formula & case & functional & remark & result \\
\hline
substrate-free HfO2 film with a thickness of 6 cation layers, cut parallel to the (010) plane of the polar Pca21 crystal & bulk P along [001], H2O surface density of 3 per 26 Å² on each of the two faces & HSE06 on r²SCAN+rVV10 geometries & the same calculation in r2SCAN+rVV10 missed its lab check; the bare film is only metastable & energy change from the bare film (per H2O taken up, negative if favorable) -1.243 eV \\
substrate-free ZrO2 film with a thickness of 8 cation layers, cut parallel to the (101) plane of the polar Pca21 crystal & polar axis [001], coverage of 3 H2O per 37 Å² on each face, with 1 H⁺ per 37 Å² shifted from the positive face to the negative face & r²SCAN+rVV10 & not checked against measurements; the bare film is only metastable & energy change from the bare film (per cell, taking up H2O, negative if favorable) -10.409 eV \\
substrate-free Hf0.5Zr0.5O2 film with a thickness of 6 cation layers, cut parallel to the (001) plane of the polar Pca21 crystal & polar axis along c, alternating Hf and Zr planes, 1 H2O adsorbed on each surface and 1 H⁺ transferred from the positive to the negative surface per 26 Å² cell & PBEsol on r²SCAN+rVV10 geometries & not checked against measurements; rough, as the bare film leaves this phase & energy change from the bare film (per cell, taking up H2O, negative if favorable) -2.505 eV \\